BaLi4As2 (R-3m, no. 166) / HSE06 hybrid DFT / density: 3.656 g/cm3 / ⟨d_NN⟩: 2.713 Å / a: 4.455 Å / lattice constant c: 24.96 Å / avg. NN distance at the As site (7 neighbors): 2.697 Å
ZrPtSe3Te (Cm, no. 8), at 1.5 GPa / r²SCAN+rVV10 / a: 13.95 Å / b lattice parameter: 3.728 Å / lattice constant c: 6.252 Å / density: 7.382 g/cm3 / ⟨d_NN⟩: 2.579 Å